Calculated properties

With DFT (LDA), we obtain for C15 HfV2 [Fd-3m] a D(E) averaged from about 0.4 eV below to about 0.4 eV above EF of 2.053 states/eV per atom.
With vdW-DF-cx, we obtain for In_Sn in NbSn₂S₆ [P3̄m1] (25% In substitution) a D(E) averaged from about 0.4 eV below to about 0.4 eV above EF of 0.393 states/eV per atom.
With DFT-PBE, we obtain for TaWN₂ [Pmc2₁] a D(E) averaged from about 0.4 eV below to about 0.4 eV above EF of 0.394 states/eV per atom.
With DFT-r2SCAN, we obtain for a freestanding sheet of FeS a D(E) averaged from about 0.4 eV below to about 0.4 eV above EF of 0.526 states/eV per atom.